Calculated properties

LAK on r2SCAN geometries gives an O atom (bonded to 2 In and 2 Zn at 1.92 to 2.42 Å) in low-density amorphous structure of InGaZnO$_4$ at 5.24 grams per cubic centimetre (quenched, defect-free, sample ID 1) (remark: such values missed their lab check; a learned potential made the glass) a nuclear quadrupole coupling constant C_Q of ¹⁷O of -2.89 MHz.